Calculations on Sr₂MnZnO₂S₂ in Cm with HSE06 yield a calculated widest gap near the Fermi level of 3.168 eV, a calculated gap between filled and empty levels of 3.168 eV and a largest spin moment on one atom of 4.050 μB. Calculations on Hf substituting for Sn in Sr2SnO4 in P42/ncm (1 in 4) with HSE06 (remark: doubtful: it includes the strain energy of another functional's geometry) yield a substitution energy of -5.8 eV. Calculations on Fe substituting for Mn in SrCaMnSe3 in Cmcm (1 in 6) with HSE06 (remark: not the ground state) yield a calculated widest gap near the Fermi level of 2.277 eV, a calculated gap between filled and empty levels of 2.277 eV, a net spin moment of the cell of 29 μB and a largest spin moment on one atom of 4.411 μB. Calculations on the (100) surface of Mg3WRh4 in I4/mmm (4.3 Å film) with r2SCAN+D3(BJ)-ATM yield a calculated band gap of 0.0 eV. Calculations on Bi(Zn) in defect chalcopyrite zinc gallium selenide (on 1 of 5 sublattice sites) with r2SCAN+rVV10 (remark: doubtful: it includes the strain energy of another functional's geometry) yield a substitution energy of 3.1 eV. With LDA, we obtain for the (010) PbGe₂F₆ surface in C2/m (film thickness 6.9 Å) (remark: doubtful: it includes the strain energy of another functional's geometry) a surface energy of 0.1 J/m2. With PBEsol, we obtain for neutral Vac(O) (site 1 of 6) in MgSc₆HfO₁₂ in C2 (40 atoms per supercell, pure elements as reference) a formation energy of 6.5 eV. With rev-vdW-DF2, we obtain for the (100) LaCoGeN surface in P4/nmm (film thickness 9.6 Å) (remark: doubtful: it includes the strain energy of another functional's geometry) a surface energy of 1.7 J/m2.